Calculated properties

| compound | space group | functional | result |
|---|---|---|---|
| LaRhPtP2 | P4/nmm | r²SCAN | Bader partial charge averaged over La sites 1.63 e; Bader partial charge averaged over Rh sites -0.32 e; Bader partial charge averaged over Pt sites -0.71 e; Bader partial charge averaged over P sites -0.30 e |
| Rh₄Zn₃Zr₂ | C2/m, no. 12 | r²SCAN | Bader partial charge averaged over Zr sites 1.67 e; Bader partial charge averaged over Rh sites -0.94 e; Bader partial charge averaged over Zn sites 0.14 e |
| MnRhGeO6 | P42nm | r2SCAN+U | Bader partial charge averaged over Mn sites 2.06 e; Bader partial charge averaged over Rh sites 1.73 e; Bader partial charge averaged over Ge sites 2.57 e; Bader partial charge averaged over O sites -1.06 e |
| Fe₃H₂₂Mg₄Yb₄ | P4̄3m, no. 215 | r²SCAN | Bader partial charge averaged over Yb sites 1.53 e; Bader partial charge averaged over Mg sites 1.68 e; Bader partial charge averaged over Fe sites 0.20 e; Bader partial charge averaged over H sites -0.61 e |